the gas-phase dissociative electron attachment e⁻ + Co(acac)(C2H4) → Co(acac)⁻ + C2H4, acac: acetylacetonato
functional: ωB97M-V//ωB97X-D3(BJ)
remark: not checked against measurements
thermodynamic energy threshold E_thr at 0 K: 1.24 eV